Calculated properties

| formula | system | theory | remark | mean bond length in cation layer 7 (counted from the face with the higher vacuum level) [Å] | mean bond length in cation layer 8 (counted from the face with the higher vacuum level) [Å] |
|---|---|---|---|---|---|
| freestanding (011)-oriented antipolar Pbca Hf$_{0.5}$Zr$_{0.5}$O$_{2}$ thin film with a thickness of 8 cation layers | indexed on a 10.0 × 5.2 × 5.1 Å cell, Hf and Zr in alternate planes, with 6 H2O taken up on each face per 73 Å² cell | r²SCAN+rVV10 | not checked against measurements; some molecules are loosely bound and turn easily; sensitive to the arrangement of H | 2.142 | 2.135 |